Within r²SCAN, Ti2Mn2RuIrSi2 [P-4m2] is found to have a L* value of 79, a CIE 1976 a* coordinate of -2, a CIELAB b* of 0.00 and a C* of 2.